Relaxed structures from a DFT study of these cases:
- an O vacancy with added 2 H near the interface of HfO2/SiO2 on Si0.75Ge0.25(001) strained to Si
- an O vacancy near the interface of HfO2/SiO2 on Si0.75Ge0.25(001) strained to Si

They can include metastable forms and reference structures, such as a clean host or a free molecule. Learned potentials proposed many of the starting structures, and made any amorphous part.

A periodic cell (Ge22H6Hf33O129Si100), relaxed in r2SCAN:
290
Lattice="10.8885 0 0 0 10.8885 0 1.0626 -0.3853 38.1647" pbc="T T T"
O 2.809 2.769 0.044
O 8.275 8.137 0.091
Si 4.018 3.861 0.218
Si 9.445 9.266 0.196
Si 1.568 1.747 0.319
Si 1.965 7.056 0.293
Si 4.024 9.388 0.259
Si 7.178 6.977 0.392
Si 7.473 1.801 0.478
Si 9.107 3.573 0.468
Ge 2.794 0.056 1.532
Si 0.208 8.137 1.495
Si 8.481 0.051 1.626
Si 5.644 2.773 1.597
Si 3.039 5.508 1.633
Ge 5.548 8.181 1.603
Ge 10.922 2.759 1.744
Ge 8.274 5.391 1.724
Si 4.255 1.382 2.928
Ge 6.972 9.618 2.949
Ge 1.516 4.218 2.985
Si 9.769 6.796 2.957
Si 1.479 9.53 2.963
Si 6.878 4.098 3.124
Si 4.3 6.818 3.1
Si 9.729 1.304 3.162
Ge 2.89 2.745 4.344
Ge 8.353 8.17 4.328
Si 5.573 0.05 4.361
Si 8.308 2.724 4.419
Si 0.163 5.516 4.426
Si 2.873 8.211 4.362
Si 0.216 -0.033 4.462
Si 5.614 5.486 4.504
Si 6.931 1.381 5.742
Si 1.521 6.869 5.747
Si 1.544 1.385 5.796
Si 4.213 4.121 5.768
Si 9.693 4.112 5.775
Si 7 6.849 5.817
Si 9.681 9.535 5.753
Si 4.241 9.566 5.762
Ge 8.308 0.02 7.129
Ge 5.565 2.736 7.129
Ge 2.862 5.494 7.149
Ge 11.004 8.164 7.146
Si 2.919 0.063 7.16
Si 11.057 2.752 7.157
Si 8.369 5.493 7.167
Si 5.615 8.218 7.16
Si 9.687 1.392 8.515
Ge 6.951 4.139 8.525
Si 4.267 6.84 8.528
Ge 1.49 9.594 8.509
Si 4.244 1.402 8.58
Si 1.501 4.129 8.553
Si 9.679 6.822 8.602
Si 6.957 9.567 8.566
Si 10.982 0.029 9.903
Si 5.636 0.073 9.937
Ge 8.316 2.731 9.938
Si 2.905 2.821 9.914
Si 5.584 5.488 9.927
Ge 2.877 8.194 9.9
Si 8.311 8.211 9.944
Si 11.061 5.476 9.959
Si 1.491 1.427 11.136
Si 4.256 9.59 11.215
Si 9.652 4.146 11.283
Si 1.535 6.839 11.341
Si 6.92 6.85 11.273
Si 6.958 1.397 11.404
Si 4.272 4.152 11.371
Si 9.648 9.576 11.353
Ge 2.887 0.119 12.502
Ge 11.008 2.698 12.561
Ge 5.552 8.235 12.645
Ge 8.313 5.539 12.69
Si 2.962 5.574 12.742
Si 11.047 8.201 12.682
Si 8.261 -0.002 12.79
Si 5.633 2.8 12.797
Ge 1.515 4.128 13.91
Si 1.573 9.623 13.902
Si 4.244 1.346 14.042
Si 9.704 1.341 14.063
Si 9.65 6.944 14.1
Si 6.981 4.204 14.204
Si 4.234 6.988 14.223
Ge 6.926 9.456 14.233
Si 2.615 2.518 15.205
Si 10.85 5.293 15.224
Si 0.478 0.223 15.327
Si 8.697 3.01 15.334
Si 3.18 8.817 15.396
Si 5.018 10.429 15.359
Si 5.92 5.932 15.5
O 1.513 1.431 15.73
Si 8.543 8.333 15.697
O 9.798 4.142 15.829
O 7.17 6.971 16.142
H 0.76 5.89 16.32
O 3.164 3.206 16.583
O 8.209 2.208 16.688
H 5.317 -0.014 16.754
O 11.155 10.377 16.79
O 5.181 5.508 16.91
O 2.361 8.684 16.867
H 7.637 6.703 17.009
Si 1.129 9.357 17.715
Si 2.713 3.245 18.125
O 6.648 3.715 18.059
Si 7.934 2.741 18.181
Si 9.585 7.318 18.17
O 1.196 3.831 18.282
Si 5.383 4.691 18.278
O 10.258 5.807 18.282
O 10.979 8.278 18.356
O 9.346 3.359 18.734
O 2.772 1.763 18.776
O 3.951 4.099 18.789
Si 10.648 4.369 18.855
O 1.804 10.161 18.992
O 7.369 1.587 19.16
O 5.927 5.647 19.48
Si 2.077 0.687 19.746
O 8.866 7.556 19.75
O 0.626 1.315 20.167
O 6.654 10.112 20.161
Si 7.517 0.598 20.409
O 10.869 4.576 20.45
O 9.123 0.313 20.507
H 11.126 8.633 20.629
Si 6.431 5.258 20.961
O 2.932 0.508 21.118
Si 10.356 1.042 21.222
O 7.88 4.603 21.241
Si 9.157 7.903 21.268
O 10.499 8.851 21.344
Hf 6.058 8.86 21.517
O 5.335 4.233 21.62
O 6.474 6.74 21.668
O 3.248 5.779 21.797
O 7.118 1.194 21.853
Hf 9.767 4.45 21.984
O 4.195 8.257 22.02
O 10.027 2.393 22.126
O 1.599 7.785 22.234
O 7.998 8.653 22.194
O 2.928 3.14 22.349
Si 3.923 4.405 22.347
O 9.414 6.615 22.268
O 10.834 0.147 22.506
Si 3.05 7.218 22.49
O 5.341 10.344 22.762
Hf 3.24 1.064 22.993
O 11.324 4.805 23.318
Hf 0.741 9.259 23.293
Hf 7.635 6.652 23.495
O 2.557 9.959 23.536
Hf 6.569 0.873 23.744
O 1.567 1.776 23.801
O 4.958 2.024 23.81
O 6.503 5.055 23.938
O 3.84 4.669 23.992
Hf 10.429 1.516 24.142
O 8.886 4.86 24.119
O 8.406 1.978 24.203
O 3.355 7.242 24.17
O 5.915 7.646 24.174
Hf 1.887 3.791 24.317
Hf 4.469 9.208 24.308
O 11.492 7.811 24.756
Hf 10.452 6.008 24.897
O 10.687 10.571 24.909
O 8.767 7.441 24.961
O 6.268 10.119 25.044
Hf 7.512 3.615 25.132
Hf 5.062 5.946 25.113
O 3.773 0.354 25.256
O 11.04 3.047 25.408
O 1.408 5.465 25.621
O 6.594 1.643 25.784
O 2.747 2.972 26.023
O 5.621 4.049 25.994
Hf 4.621 2.222 26.145
Hf 2.165 7.303 26.129
O 3.738 8.732 26.187
O 6.718 6.238 26.465
O 3.771 6.013 26.649
O 8.623 9.71 26.695
O 9.829 5.978 26.775
Hf 6.812 10.578 26.934
O 1.487 0.746 27.021
O 8.023 3.715 27.029
Hf 8.309 7.543 26.961
O 1.266 9.072 27.013
Hf 10.523 10.397 26.955
Hf 3.032 10.419 27.062
O 9.952 1.436 27.162
Hf 0.968 2.68 27.305
O 4.788 0.63 27.564
O 6.501 8.735 27.733
Hf 6.503 4.807 27.979
O 5.041 3.215 28.22
O 1.92 6.886 28.209
O 9.942 7.896 28.237
O 10.424 3.881 28.35
O 7.365 1.009 28.382
Hf 8.897 2.459 28.526
O 2.33 3.728 28.453
Hf 3.288 5.495 28.625
O 8.005 6.085 28.677
Hf 9.943 5.807 28.929
O 5.206 6.214 28.987
O 2.766 9.658 29.021
O 10.622 10.309 29.031
Hf 11.697 8.481 29.149
Hf 5.677 1.68 29.401
O 0.942 1.835 29.488
O 7.287 3.403 29.539
Hf 5.761 8.193 29.545
O 5.454 10.383 29.886
O 3.753 1.425 30.03
O 11.099 6.875 30.269
O 9.304 1.867 30.42
Hf 2.386 2.899 30.355
O 2.957 5.03 30.519
O 7.365 8.086 30.53
Hf 10.907 0.463 30.748
Hf 3.615 10.284 30.674
O 9.529 4.64 30.868
O 4.372 8.359 31.002
O 0.894 9.318 31.049
O 5.829 2.49 31.376
Hf 7.92 3.214 31.541
O 1.96 0.81 31.74
O 1.048 3.65 31.763
Si 10.569 4.456 32.087
Si 7.704 8.335 32.094
O 3.475 3.306 32.24
O 7.066 4.898 32.205
O 9.167 7.773 32.346
Hf 11.16 7.815 32.312
O 9.873 0.07 32.422
O 2.382 7.154 32.406
O 7.473 9.892 32.425
Hf 2.502 5.127 32.614
O 7.774 1.647 32.727
Si 4.828 2.554 32.671
O 11.227 5.755 32.772
O 3.222 9.784 32.823
O 6.481 7.545 32.917
O 4.28 1.056 33.023
Si 8.391 0.2 33.056
Si 2.762 0.426 33.134
O 4.712 5.886 33.078
Hf 4.046 7.888 33.117
O 9.734 3.534 33.169
Si 6.361 5.885 33.24
O 5.435 3.287 33.99
O 11.175 8.693 34.077
O 1.926 0.726 34.441
O 2.429 5.146 34.564
O 7.17 5.781 34.645
O 8.221 0.023 34.673
Si 9.958 3.385 34.845
O 3.399 7.552 34.954
O 11.488 2.833 35.156
O 3.466 2.507 35.439
O 8.757 2.46 35.358
O 9.623 4.87 35.371
O 9.239 7.426 35.363
Si 5.092 2.768 35.525
Si 10.732 8.104 35.513
O 6.164 1.528 35.643
Si 1.938 1.918 35.562
Si 8.476 6.015 35.603
Si 2.415 6.396 35.596
Si 7.775 1.199 35.695
O 11.795 6.931 35.839
O 5.421 3.769 36.764
O 10.796 9.178 36.752
O 1.834 1.242 37.022
O 2.813 5.835 37.063
O 7.865 5.941 37.098
O 8.108 0.748 37.193
H 5.73 9.577 37.211
H 10.653 3.61 37.302
O 3.968 7.907 37.939

A periodic cell (Ge22H6Hf33O129Si100, charge +2), relaxed in HSE06:
290
Lattice="10.8885 0 0 0 10.8885 0 1.0626 -0.3853 38.1647" pbc="T T T"
O 2.837 2.709 0.102
Si 4.036 3.807 0.247
O 8.301 8.086 0.161
Si 9.464 9.218 0.235
Si 1.587 1.695 0.328
Si 1.98 7.01 0.31
Si 4.046 9.338 0.294
Si 7.193 6.932 0.41
Si 7.483 1.75 0.505
Si 9.114 3.51 0.509
Si 0.224 8.074 1.522
Ge 2.801 -0.001 1.556
Si 8.486 -0.008 1.649
Si 5.654 2.709 1.628
Si 3.045 5.447 1.648
Ge 5.56 8.115 1.634
Ge 8.274 5.329 1.747
Ge 10.931 2.683 1.767
Si 4.268 1.31 2.949
Ge 1.528 4.146 2.994
Si 9.783 6.722 2.97
Si 1.494 9.459 2.985
Ge 6.987 9.55 2.969
Si 6.888 4.027 3.148
Si 4.311 6.74 3.12
Si 9.74 1.226 3.184
Ge 8.364 8.089 4.34
Si 5.579 -0.033 4.375
Si 8.316 2.644 4.431
Ge 2.894 2.666 4.355
Si 0.167 5.43 4.435
Si 2.882 8.129 4.375
Si 5.616 5.401 4.524
Si 0.223 10.769 4.48
Si 6.941 1.29 5.747
Si 1.532 6.774 5.75
Si 1.554 1.296 5.806
Si 4.217 4.03 5.783
Si 9.704 4.021 5.782
Si 7.01 6.763 5.823
Si 9.696 9.441 5.771
Si 4.254 9.474 5.771
Ge 5.562 2.629 7.131
Ge 8.312 10.811 7.134
Si 2.929 -0.036 7.161
Si 11.06 2.653 7.161
Ge 2.858 5.395 7.161
Si 8.374 5.398 7.162
Si 5.62 8.117 7.165
Ge 11.018 8.056 7.155
Si 9.694 1.288 8.519
Ge 6.953 4.037 8.507
Si 4.273 6.735 8.53
Ge 1.512 9.483 8.51
Si 4.249 1.289 8.588
Si 1.503 4.013 8.56
Si 9.688 6.705 8.602
Si 6.963 9.459 8.566
Si 5.64 -0.05 9.94
Si 10.998 -0.085 9.891
Ge 8.3 2.621 9.922
Si 2.899 2.692 9.918
Si 5.576 5.362 9.913
Ge 2.89 8.082 9.916
Si 8.326 8.101 9.929
Si 11.048 5.343 9.963
Si 1.498 1.287 11.148
Si 6.935 6.721 11.227
Si 4.264 9.487 11.242
Si 9.653 3.986 11.288
Si 1.524 6.707 11.321
Si 9.665 9.464 11.332
Si 6.952 1.287 11.391
Si 4.272 4.016 11.357
Ge 2.886 -0.001 12.551
Ge 10.978 2.507 12.574
Ge 5.565 8.064 12.615
Si 2.919 5.405 12.699
Ge 8.27 5.374 12.651
Si 11.071 8.101 12.659
Si 8.318 -0.072 12.752
Si 5.6 2.641 12.795
Ge 1.499 3.933 13.879
Si 1.603 9.462 13.943
Si 9.709 6.733 13.999
Si 4.213 1.24 14.116
Si 4.185 6.824 14.14
Ge 6.87 9.465 14.108
Si 9.738 1.158 14.162
Si 6.986 3.997 14.177
Si 10.888 5.132 15.208
Si 2.534 2.364 15.285
Si 8.219 7.95 15.313
Si 0.517 -0.03 15.448
Si 8.719 2.875 15.371
Si 5.75 5.636 15.39
Si 3.248 8.641 15.392
Si 5.016 10.308 15.383
O 1.504 1.217 15.848
O 9.818 4.021 15.85
O 7.05 6.76 15.987
H 0.816 5.751 16.274
O 2.944 3.219 16.613
H 8.732 8.458 16.612
O 8.196 2.167 16.751
H 5.389 10.673 16.78
O 5.098 5.457 16.878
O 2.55 8.473 16.904
O 11.235 9.977 16.857
H 6.997 6.808 16.951
Si 1.391 9.159 17.829
O 9.976 5.927 17.909
O 6.489 3.65 17.987
Si 7.813 2.75 18.201
Si 2.561 3.29 18.172
Si 5.273 4.667 18.282
O 1.031 3.919 18.364
O 9.184 3.519 18.737
Si 10.444 4.516 18.654
O 0.608 7.957 18.655
O 2.633 1.834 18.816
O 3.807 4.167 18.774
O 2.078 10.142 18.913
Si 10.359 6.937 19.142
O 7.299 1.614 19.181
O 5.897 5.632 19.424
Si 2.097 0.643 19.769
O 9.171 7.709 19.92
O 0.586 1.034 20.147
O 10.635 5.472 20.086
O 6.607 10.139 20.142
Si 7.466 0.614 20.429
O 9.061 0.36 20.528
Si 6.364 5.324 20.956
O 2.989 0.565 21.102
Si 10.285 1.165 21.209
O 7.848 4.767 21.221
O 10.027 2.751 21.518
Si 9.223 8.158 21.503
Hf 5.939 8.9 21.504
O 5.289 4.28 21.599
O 6.348 6.799 21.632
O 7.046 1.26 21.833
O 3.214 5.826 21.847
O 10.385 9.153 21.772
Hf 9.738 4.633 21.978
O 4.099 8.306 22.026
O 7.84 8.686 22.224
O 9.405 6.758 22.349
O 1.507 7.77 22.345
O 2.895 3.194 22.364
Si 3.895 4.451 22.375
Si 2.976 7.264 22.55
O 10.661 0.546 22.662
O 5.35 10.358 22.779
Hf 3.173 1.1 23.006
O 11.329 4.857 23.241
Hf 0.675 9.335 23.36
Hf 7.574 6.723 23.482
O 2.545 10.033 23.471
Hf 6.605 0.889 23.725
O 4.934 2.013 23.783
O 1.543 1.852 23.887
O 3.859 4.685 24.018
O 8.906 4.889 23.979
O 6.512 5.092 23.981
O 8.494 2.049 24.133
O 3.345 7.297 24.213
O 5.877 7.681 24.19
Hf 1.861 3.869 24.344
Hf 4.419 9.263 24.323
Hf 10.451 1.52 24.463
O 11.465 7.879 24.829
Hf 10.451 6.085 24.866
O 8.722 7.454 24.953
O 10.735 10.522 24.992
Hf 7.534 3.656 25.149
O 6.228 10.196 25.069
O 3.726 0.378 25.218
Hf 5.067 5.976 25.163
O 11.065 3.209 25.484
O 1.415 5.552 25.568
O 6.645 1.733 25.68
Hf 4.594 2.235 25.904
O 2.764 3.035 26.043
O 5.627 4.054 26.063
Hf 2.177 7.353 26.188
O 3.734 8.822 26.214
O 6.723 6.296 26.488
O 9.838 6.03 26.747
O 3.779 6.069 26.67
O 8.603 9.772 26.678
Hf 6.808 -0.254 26.947
O 1.462 0.795 27.007
O 9.923 1.447 27.023
O 8.044 3.782 27.03
Hf 8.322 7.601 26.961
Hf 10.518 10.357 27.035
O 1.325 9.135 27.071
Hf 3.028 10.506 27.105
Hf 1.016 2.742 27.364
O 4.757 0.883 27.493
O 6.531 8.807 27.73
Hf 6.563 4.924 28.046
O 10.028 8.003 28.149
O 1.984 6.917 28.246
O 7.313 1.138 28.331
O 10.426 3.912 28.344
Hf 8.918 2.477 28.492
O 2.317 3.804 28.48
O 4.975 3.66 28.575
Hf 3.428 5.498 28.666
O 8.082 6.193 28.686
Hf 10.008 5.859 28.896
O 5.275 6.384 29.008
O 2.797 9.759 29.058
O 10.652 10.368 29.064
Hf 0.88 8.521 29.175
Hf 5.655 1.891 29.37
O 0.972 1.893 29.489
O 7.371 3.468 29.529
Hf 5.812 8.326 29.573
O 5.467 10.488 29.799
O 3.785 1.523 30.035
O 11.089 6.943 30.258
O 9.322 1.881 30.384
Hf 2.409 2.98 30.373
O 2.946 5.106 30.534
O 7.429 8.193 30.535
Hf 3.683 10.386 30.697
Hf 10.942 0.515 30.773
O 9.594 4.66 30.892
O 4.448 8.487 31.051
O 0.913 9.364 31.066
O 5.895 2.526 31.384
Hf 7.983 3.256 31.543
O 1.999 0.862 31.742
O 1.102 3.687 31.814
Si 10.623 4.499 32.119
Si 7.752 8.4 32.105
O 3.549 3.386 32.217
O 7.104 4.928 32.218
Hf 11.191 7.87 32.337
O 9.916 0.122 32.438
O 2.433 7.219 32.424
O 9.207 7.836 32.37
O 7.509 9.952 32.449
Hf 2.56 5.192 32.627
Si 4.876 2.606 32.666
O 7.844 1.708 32.75
O 11.282 5.812 32.767
O 6.538 7.59 32.913
O 3.252 9.844 32.85
O 4.302 1.112 32.994
Si 8.436 0.252 33.071
Si 2.789 0.48 33.14
O 4.76 5.953 33.088
Hf 4.086 7.953 33.147
O 9.797 3.582 33.209
Si 6.41 5.936 33.239
O 5.456 3.306 34.013
O 11.201 8.714 34.119
O 1.948 0.779 34.441
O 2.471 5.182 34.574
O 7.211 5.824 34.648
O 8.272 0.057 34.684
Si 10.001 3.41 34.879
O 3.446 7.582 34.985
O 11.526 2.864 35.218
O 8.811 2.475 35.398
O 9.65 4.884 35.419
O 9.279 7.434 35.411
O 3.503 2.51 35.478
Si 5.126 2.768 35.539
Si 10.769 8.11 35.546
O 6.21 1.543 35.647
Si 1.97 1.937 35.587
Si 8.504 6.03 35.621
Si 2.462 6.422 35.609
Si 7.82 1.219 35.708
O 11.847 6.956 35.872
O 5.445 3.733 36.812
O 10.816 9.158 36.81
O 1.869 1.224 37.033
O 2.842 5.823 37.071
O 7.875 5.939 37.11
O 8.125 0.746 37.208
H 10.661 3.553 37.349
H 5.763 9.528 37.255
O 3.983 7.868 37.995

A periodic cell (Ge22H6Hf33O129Si100, charge +2), relaxed in HSE06:
290
Lattice="10.8885 0 0 0 10.8885 0 1.0626 -0.3853 38.1647" pbc="T T T"
O 2.863 2.732 0.089
Si 4.061 3.833 0.235
O 8.339 8.103 0.155
Si 9.494 9.243 0.228
Si 1.613 1.72 0.331
Si 2.017 7.042 0.301
Si 4.09 9.366 0.3
Si 7.227 6.955 0.422
Si 7.514 1.78 0.499
Si 9.152 3.543 0.508
Si 0.267 8.115 1.522
Ge 2.845 0.033 1.561
Si 8.527 0.027 1.648
Si 5.692 2.75 1.626
Si 3.085 5.482 1.645
Ge 5.607 8.154 1.65
Ge 0.085 2.726 1.773
Ge 8.322 5.363 1.759
Si 4.316 1.35 2.957
Ge 1.577 4.185 3.007
Si 9.835 6.763 2.983
Si 1.541 9.498 2.992
Ge 7.041 9.588 2.989
Si 4.354 6.774 3.125
Si 9.785 1.265 3.186
Si 6.932 4.063 3.154
Si 5.636 0.017 4.392
Ge 2.954 2.713 4.373
Si 8.371 2.688 4.439
Ge 8.429 8.135 4.369
Si 2.938 8.175 4.384
Si 5.672 5.447 4.533
Si 0.226 5.479 4.453
Si 0.28 10.82 4.486
Si 1.612 1.343 5.822
Si 7.004 1.343 5.768
Si 4.282 4.081 5.804
Si 9.76 4.067 5.796
Si 1.595 6.828 5.769
Si 7.066 6.804 5.845
Si 4.312 9.522 5.786
Si 9.77 9.498 5.796
Si 2.995 0.018 7.182
Ge 8.387 -0.015 7.157
Si 0.236 2.708 7.18
Ge 5.641 2.693 7.16
Si 8.44 5.446 7.188
Ge 2.933 5.461 7.182
Ge 0.215 8.124 7.188
Si 5.684 8.172 7.187
Si 4.323 1.345 8.603
Si 9.771 1.346 8.555
Si 1.57 4.082 8.567
Ge 7.032 4.09 8.561
Si 4.347 6.795 8.57
Si 9.755 6.775 8.614
Ge 1.609 9.539 8.568
Si 7.041 9.515 8.58
Si 11.072 -0.03 9.934
Si 2.98 2.77 9.914
Si 5.727 0.009 9.953
Ge 8.39 2.675 9.985
Si 5.665 5.441 9.963
Si 11.128 5.43 9.967
Ge 3.002 8.15 9.997
Si 8.397 8.163 9.956
Si 1.591 1.37 11.143
Si 9.738 4.104 11.31
Si 7.018 6.811 11.298
Si 4.423 9.549 11.322
Si 7.03 1.311 11.436
Si 4.343 4.088 11.373
Si 1.587 6.779 11.363
Si 9.731 9.508 11.378
Ge 3.002 0.093 12.529
Ge 11.095 2.639 12.547
Si 3.014 5.502 12.723
Ge 8.364 5.479 12.721
Si 11.12 8.15 12.726
Si 8.379 -0.066 12.83
Si 5.683 2.708 12.791
Ge 5.75 8.169 12.786
Ge 1.615 4.023 13.899
Si 1.685 9.574 13.885
Si 4.339 1.29 14.114
Si 9.801 1.303 14.059
Si 7.041 4.076 14.177
Si 9.784 6.802 14.155
Si 4.258 6.92 14.196
Ge 7.111 9.474 14.436
Si 0.567 0.163 15.277
Si 2.678 2.449 15.255
Si 8.747 2.921 15.347
Si 10.969 5.14 15.258
Si 5.797 5.676 15.428
Si 3.28 8.767 15.388
Si 5.105 10.381 15.454
O 1.6 1.331 15.76
O 9.861 4.037 15.831
Si 8.473 7.867 15.845
O 7.097 6.72 16.192
H 0.846 5.754 16.365
O 3.069 3.247 16.617
O 8.167 2.147 16.669
O 11.15 10.234 16.678
O 2.468 8.668 16.85
H 5.319 -0.072 16.864
O 5.089 5.419 16.876
H 6.821 6.793 17.117
Si 1.229 9.357 17.655
O 6.433 3.541 17.973
Si 7.804 2.69 18.145
Si 2.545 3.332 18.139
O 9.945 5.861 18.055
Si 9.677 7.46 18.13
O 1.023 3.942 18.222
O 11.107 8.216 18.236
Si 5.261 4.606 18.269
O 9.164 3.441 18.657
O 2.597 1.866 18.791
O 3.788 4.179 18.803
Si 10.445 4.464 18.757
O 1.845 10.217 18.884
O 7.322 1.525 19.131
O 5.942 5.57 19.383
O 8.865 7.744 19.566
Si 1.987 0.715 19.729
O 11.377 1.212 20.11
O 6.516 10.099 20.143
O 10.667 4.771 20.316
Si 7.41 0.554 20.404
O 9.01 0.247 20.519
Si 6.367 5.26 20.922
O 2.844 0.557 21.084
Si 10.242 1.01 21.204
O 7.784 4.566 21.22
Si 9.095 7.972 21.16
H 11.283 8.237 21.191
O 10.487 8.81 21.357
Hf 5.917 8.876 21.545
O 5.225 4.291 21.562
O 6.418 6.764 21.559
O 4.064 8.248 21.733
O 7.014 1.188 21.823
O 3.114 5.81 21.781
Hf 9.686 4.472 21.941
O 9.969 2.413 22.035
O 9.284 6.619 22.071
O 7.934 8.682 22.076
O 1.51 7.832 22.24
O 2.867 3.182 22.341
Si 3.835 4.464 22.325
Si 2.984 7.281 22.424
O 10.706 0.158 22.512
O 5.198 10.388 22.772
Hf 3.184 1.1 22.962
O 11.246 4.816 23.264
Hf 7.594 6.719 23.408
Hf 0.668 9.339 23.355
O 2.504 10.002 23.522
Hf 6.495 0.918 23.731
O 1.498 1.809 23.753
O 4.878 2.055 23.795
O 6.453 5.14 23.892
O 3.783 4.741 23.96
O 8.831 4.922 24.028
O 5.859 7.748 24.021
Hf 10.373 1.575 24.121
O 8.345 2.042 24.146
O 3.336 7.356 24.093
Hf 1.833 3.83 24.293
Hf 4.4 9.319 24.386
O 11.432 7.857 24.764
O 10.666 -0.245 24.912
Hf 10.4 6.036 24.87
O 8.728 7.472 24.886
O 6.238 10.178 25.035
Hf 7.455 3.68 25.091
Hf 5.021 6.023 25.063
O 3.737 0.361 25.272
O 10.998 3.091 25.385
O 1.367 5.515 25.558
O 6.544 1.716 25.737
O 5.573 4.119 25.947
O 2.7 3.005 25.983
Hf 4.583 2.285 26.143
Hf 2.115 7.342 26.128
O 3.692 8.763 26.221
O 6.667 6.316 26.41
O 3.722 6.064 26.601
O 9.78 6.026 26.735
O 8.604 9.756 26.663
Hf 6.794 -0.261 26.931
Hf 8.284 7.59 26.919
O 1.465 0.793 27.034
O 7.978 3.772 26.982
O 1.237 9.126 27.016
Hf 10.496 10.458 26.97
Hf 2.994 10.459 27.11
O 9.932 1.495 27.163
Hf 0.934 2.726 27.303
O 4.771 0.683 27.548
O 6.501 8.791 27.726
Hf 6.471 4.869 27.938
O 5.027 3.261 28.176
O 1.877 6.919 28.181
O 9.915 7.928 28.211
O 7.34 1.072 28.349
O 10.388 3.943 28.326
O 2.312 3.764 28.43
Hf 8.862 2.526 28.516
Hf 3.258 5.538 28.604
O 7.965 6.15 28.627
Hf 9.903 5.864 28.92
O 5.17 6.268 28.946
O 2.737 9.694 29.046
O 10.594 10.347 29.024
Hf 11.661 8.522 29.15
Hf 5.656 1.73 29.383
O 0.915 1.89 29.488
O 7.259 3.467 29.518
Hf 5.765 8.239 29.545
O 5.444 10.429 29.855
O 3.74 1.471 30.014
Hf 2.37 2.946 30.346
O 11.063 6.918 30.254
O 9.265 1.906 30.393
O 2.932 5.068 30.49
O 7.355 8.125 30.546
Hf 10.884 0.505 30.746
Hf 3.624 10.332 30.684
O 9.523 4.666 30.881
O 4.391 8.417 31.007
O 11.727 9.356 31.044
O 5.828 2.519 31.367
Hf 7.905 3.253 31.538
O 1.946 0.838 31.733
O 1.053 3.693 31.764
Si 10.571 4.489 32.095
Si 7.703 8.383 32.106
O 3.487 3.36 32.213
O 7.069 4.93 32.235
Hf 11.151 7.854 32.326
O 9.864 0.127 32.417
O 2.393 7.195 32.403
O 9.164 7.826 32.356
O 7.471 9.94 32.428
Hf 2.507 5.172 32.608
O 7.778 1.697 32.735
Si 4.822 2.588 32.661
O 11.234 5.795 32.756
O 3.215 9.822 32.815
O 6.493 7.588 32.937
O 4.258 1.093 32.989
Si 8.387 0.247 33.059
Si 2.747 0.46 33.127
O 4.728 5.935 33.092
Hf 4.052 7.926 33.128
O 9.767 3.566 33.193
Si 6.375 5.93 33.263
O 5.423 3.291 33.997
O 11.177 8.702 34.103
O 1.932 0.759 34.444
O 2.44 5.186 34.556
O 8.234 0.054 34.673
O 7.185 5.823 34.669
Si 9.984 3.405 34.864
O 3.412 7.586 34.963
O 11.51 2.852 35.202
O 8.793 2.471 35.38
O 9.632 4.88 35.401
O 9.262 7.435 35.407
O 3.485 2.51 35.469
Si 5.109 2.769 35.534
Si 10.753 8.111 35.541
Si 1.957 1.928 35.585
Si 8.492 6.029 35.628
Si 2.439 6.423 35.599
Si 7.803 1.219 35.708
O 6.194 1.546 35.651
O 11.823 6.949 35.865
O 5.443 3.752 36.789
O 10.824 9.171 36.793
O 1.876 1.234 37.041
O 2.851 5.855 37.063
O 7.892 5.946 37.129
O 8.133 0.765 37.209
H 10.693 3.591 37.346
H 5.809 9.556 37.262
O 4.037 7.888 37.984
